Computed values

## BaSc35As25S10 in Pmm2
DFT (r2SCAN) results
E_surf for the lowest-energy termination of the most easily formed face: 0.70 J m⁻²

## Pr2Ni15 in R-3m, (0001) surface
RPBE results
adsorption energy of atomic carbon at the GGA-RPBE level: 1.98 eV
adsorption energy of atomic oxygen at the GGA-RPBE level: 0.26 eV
DFT-RPBE ΔΔE_ads(C − O): 1.72 eV